Q: What does r²SCAN give for neutral Ac on the Na site (site 1 of 2) in AcNa2KI6 (R3) (30-atom supercell)?
A: The net spin magnetization integrated over the cell is 2 μB and the maximum local spin moment is 0.427 μB.

Q: What does SCAN give for Sn2KI5 (Fmmm) (remark: doubtful: the cell's symmetry or starting geometry may have kept it from a lower structure)?
A: The theoretical largest gap near EF is 1.611 eV and the theoretical energy of the lowest unoccupied state relative to the highest occupied state is 1.611 eV.

Q: What does PBE0 give for Na substituting for Ti in TiO2-II (Pbcn) (1 in 8)?
A: The theoretical energy of the lowest unoccupied state relative to the highest occupied state is 2.644 eV, the net spin magnetization integrated over the cell is 3 μB and the maximum local spin moment is 0.707 μB.

Q: What does PET-MAD-S 1.6 (machine-learned potential) give for the (110) surface of Zn2ZrF8 (C2/m) (11.2 Å film)?
A: The surface energy σ is 0.86 J/m².

Task: estimate the r²SCAN result for an Ir atom occupying a Si lattice site (10-fold site) in Nb5Si3 (Fmmm) (1 of 12 replaced).
Answer: average DOS within approximately ±0.4 eV of the Fermi level 0.429 states/eV per atom

Q: What does GGA-PBEsol give for ordered CuInSe1.5S0.5 (C2)?
A: The volume is 23.2 Å³/atom.

Task: estimate the GGA-PBEsol result for a neutral In vacancy (site 3 of 8) in In8P3As2Sb3 (Cm) (48-atom cell, from the pure elements).
Answer: formation energy E_f 3.33 eV

Task: estimate the GGA-PBEsol result for Sn2Cu2AuPd (Imma).
Answer: volume 17.1 Å³/atom

Q: What does HSE give for Ga2Se3S2 (Cm)?
A: The E_form is -0.45 eV per atom.

Q: What does GGA-PBEsol give for Co5Se8 (0 0 1) (F-43m) (9.7 Å thick film)?
A: The average DOS within approximately ±0.2 eV of the Fermi level is 0.699 states/eV per atom.

Q: What does HSE give for a Se atom occupying a S lattice site in Ag2BeGeS4 (I-4) (Se doping level: 12.5%)?
A: The theoretical largest gap near EF is 2.532 eV and the theoretical energy of the lowest unoccupied state relative to the highest occupied state is 2.532 eV.

Q: What does sX-LDA give for NaRbS (1 0 0) (P4/nmm) (9.3 Å thick film)?
A: The theoretical bandgap is 2.28 eV.

Q: What does PET-OMat-S (machine-learned potential) give for an Os atom occupying a Fe lattice site (next to 8 Fe) in D03 GaFe3 (1 of 24 replaced)?
A: The ΔE_sub is 0.89 eV.

Q: What does GGA-PBEsol give for As substituting for Si in GdMnSi (P4/nmm) (1 in 8)?
A: The average DOS within approximately ±0.4 eV of the Fermi level is 0.834 states/eV per atom, the spin polarization ratio near the Fermi energy is -21.44 %, the net spin magnetization integrated over the cell is 73.88 μB and the maximum local spin moment is 7.137 μB.

Q: What does r2SCAN+D3(BJ) give for a Ge atom occupying a Ga lattice site in GaCuPd2Sc4 (R-3m) (1 of 4 replaced)?
A: The average DOS within approximately ±0.4 eV of the Fermi level is 0.618 states/eV per atom.

Task: estimate the HSE result for the (0001) surface of Mg3YSc3 (P63/m) (10.5 Å film).
Answer: theoretical bandgap 0.00 eV

Task: estimate the r²SCAN result for Pt substituting for Pd (site 1 of 3) in Pd4NiCuSn2 (Pmmm) (12.5% Pt).
Answer: average DOS within approximately ±0.4 eV of the Fermi level 0.373 states/eV per atom

Q: What does GGA-PBEsol give for a sheet of ZrTe3 (remark: doubtful)?
A: The vacuum work function is 4.93 eV.

Task: estimate the r²SCAN result for SnTiK2O6 (P4mm) (remark: doubtful).
Answer: average DOS within approximately ±0.4 eV of the Fermi level 0.368 states/eV per atom

Task: estimate the DFT-LDA result for Pt12RhIr2 (I4/m).
Answer: average DOS within approximately ±0.4 eV of the Fermi level 1.487 states/eV per atom

Q: What does GGA-PBEsol give for SrCaScAgTe4 (P2/m) (remark: doubtful: the gap is so narrow that the bands may be crossed or inverted)?
A: The theoretical bandgap is 0.08 eV.

Q: What does r²SCAN give for a Co atom occupying a Pt lattice site (site 2 of 4) in SnPt9Zr2 (P4/mmm) (1 of 18 replaced)?
A: The ΔE_sub is 1.28 eV.

Task: estimate the r2SCAN+SOC result for a W atom occupying a Hf lattice site in ordered Hf0.5Ti0.5Ga (P4/mmm) (1 of 8 replaced) (remark: doubtful: it includes the strain energy of another functional's geometry).
Answer: ΔE_sub 1.27 eV

Q: What does r²SCAN give for a P atom occupying a Te lattice site in a sheet of MoSeTe (1 of 12 replaced)?
A: The a-axis lattice constant is 3.421 Å, the b lattice parameter is 5.928 Å, the vertical height h between the lowest and highest atoms is 3.772 Å, the avg. dopant–NN distance (3 neighbors) is 2.382 Å and the ΔA_atom/A_atom is -0.461 %.